At the PBEsol level, a (111) slab of Li3As in Pm-3m (11.4 Å film) shows a density of states N(E) averaged over approximately EF ± 0.2 eV of 0.429 states/eV per atom. At the PBE level, a (001) slab of Mn2AlSb in P2_1 (4.9 Å film) shows a density of states N(E) averaged over approximately EF ± 0.2 eV of 0.611 states/eV per atom, a spin polarisation of the electronic states near the Fermi level of -40.87 % and a largest on-site spin moment of 3.161 Bohr magnetons. At the LDA level, a (001) slab of ordered Al0.5Ga0.5P in Pmmn (14.4 Å film) shows a density of states N(E) averaged over approximately EF ± 0.2 eV of 0.374 states/eV per atom. According to LDA, Mn2SbPSe6 in R3 has a density of states N(E) averaged over approximately EF ± 0.2 eV of 0.513 states/eV per atom, a spin polarisation of the electronic states near the Fermi level of 36.30 % and a largest on-site spin moment of 3.740 Bohr magnetons. At the vdW-DF-cx level, a (111) slab of LiGa3 in Pm-3m (7.0 Å film) (remark: doubtful) shows a density of states N(E) averaged over approximately EF ± 0.2 eV of 0.361 states/eV per atom. According to PBEsol, a (111) slab of fluorite-type PtAl2 (10.2 Å film) has a density of states N(E) averaged over approximately EF ± 0.2 eV of 0.419 states/eV per atom. At the PW91 level, a (10-10) slab of ordered Hf0.5Zr0.5 in R-3m (6.3 Å film) shows a density of states N(E) averaged over approximately EF ± 0.2 eV of 1.253 states/eV per atom. At the PBEsol level, a (010) slab of Fe3Co in Cmmm (6.0 Å film) shows a density of states N(E) averaged over approximately EF ± 0.2 eV of 0.930 states/eV per atom, a spin polarisation of the electronic states near the Fermi level of -56.00 % and a largest on-site spin moment of 2.674 Bohr magnetons. At the LDA (VWN) level, a sheet of CdI2-type FeBr2 in P-3m1 (4 layers) shows a density of states N(E) averaged over approximately EF ± 0.2 eV of 1.013 states/eV per atom, a spin polarisation of the electronic states near the Fermi level of -100 % and a largest on-site spin moment of 3.452 Bohr magnetons. According to PW91, α-Bi2Pd in C2/m has a density of states N(E) averaged over approximately EF ± 0.2 eV of 0.386 states/eV per atom. According to WC, a (001) slab of B1 TaC (4.4 Å film) has a density of states N(E) averaged over approximately EF ± 0.2 eV of 0.362 states/eV per atom. According to LDA, a 2D form of 2H-TaS2 (4 layers) has a density of states N(E) averaged over approximately EF ± 0.2 eV of 0.746 states/eV per atom. At the PBE level, a (11-20) slab of WC-type NbN in P-6m2 (5.9 Å film) shows a density of states N(E) averaged over approximately EF ± 0.2 eV of 0.611 states/eV per atom. At the PBEsol level, a slab cut parallel to the (001) plane of MoGe2 (about 12 Å thick, with Si for the outermost Ge) shows a density of states N(E) averaged over approximately EF ± 0.2 eV of 0.530 states/eV per atom. According to PW91, a (001) slab of CrB-type MoB (9.2 Å film) has a density of states N(E) averaged over approximately EF ± 0.2 eV of 0.640 states/eV per atom. At the PBEsol level, a (110) slab of TiWNi2 in P4/mmm (3.7 Å film) shows a density of states N(E) averaged over approximately EF ± 0.2 eV of 1.162 states/eV per atom and a largest on-site spin moment of 0.000 Bohr magnetons. At the r²SCAN+rVV10 level, a (100) slab of WGe2 in I4/mmm (5.0 Å film) shows a density of states N(E) averaged over approximately EF ± 0.2 eV of 0.476 states/eV per atom. At the optB86b-vdW level, a (110) slab of Ta2N in I4_1/amd (7.7 Å film) shows a density of states N(E) averaged over approximately EF ± 0.2 eV of 0.746 states/eV per atom. At the PBEsol level, a (110) slab of Co2Cu2Al in Imm2 (6.2 Å film) shows a density of states N(E) averaged over approximately EF ± 0.2 eV of 0.782 states/eV per atom, a spin polarisation of the electronic states near the Fermi level of -47.82 % and a largest on-site spin moment of 1.607 Bohr magnetons. At the optB86b-vdW level, ZrTiSe2Te2 in Pm shows a density of states N(E) averaged over approximately EF ± 0.2 eV of 0.318 states/eV per atom. At the PBE level, a (010) slab of Ti2Al2CN in Imm2 (4.2 Å film) shows a density of states N(E) averaged over approximately EF ± 0.2 eV of 0.647 states/eV per atom. At the PBE level, a (010) slab of ZrTi2N3 in Immm (8.8 Å film) shows a density of states N(E) averaged over approximately EF ± 0.2 eV of 0.481 states/eV per atom. According to PBEsol, the (110) surface of Ru2Pt2NiAl5 in P4mm (4.4 Å film) has a density of states N(E) averaged over approximately EF ± 0.2 eV of 0.833 states/eV per atom. According to PBEsol, CrB-type NbB in Cmcm has a density of states N(E) averaged over approximately EF ± 0.2 eV of 0.236 states/eV per atom and an average Fermi velocity of 5.987 10⁵ m/s.